First-principles data

KFr₃Br₃Cl (space group Amm2) by DFT-r2SCAN → θ_D from elastic constants 104.2 K
SrNaAs (space group F4̄3m) by MACE-MPA-0 (machine-learned potential) → lowest Γ-point phonon frequency excluding acoustic modes (imaginary reported as negative) 140.4 cm-1
Co₂FeS₄ (space group I4₁/amd) by DFT-r2SCAN → density of states N(E) averaged over approximately E_F ± 0.4 eV 0.735 states/eV per atom
CuCo₃AlTa (space group R3m) by DFT-r2SCAN → density of states N(E) averaged over approximately E_F ± 0.4 eV 0.603 states/eV per atom, spin polarization near E_F -41.91 %, largest on-site spin moment 1.547 μ_B